First-principles data

| compound | functional | remark | result |
|---|---|---|---|
| Pm-3m BaZrO3(100) on Pnma MoO3(100) | r2SCAN+rVV10 | - | work of separation W_sep 0.473 J/m²; shortest distance across the interface 2.44 Å; interface dipole potential step ΔV -1.05 eV |
| Al (111) in contact with NaF (110) | r2SCAN+rVV10 | this method failed a lab check: a work of adhesion's change between two substrates | work of separation W_sep 0.630 J/m²; W_adh (upper limit 2 × metal surface energy) 0.634 J/m²; contact angle 113 deg |
| film of Mg3Sb2 (0001) (P-3m1) on Si (111) (Fd-3m) | r2SCAN+rVV10 | - | shortest distance across the interface 2.62 Å |
| film of Ag (110) (Fm-3m) on AlGaAs2 (100) (P-4m2) [zincblende (110)], fit 4 | r2SCAN+rVV10 | this method failed a lab check: work of separation | work of separation W_sep 1.23 J/m² |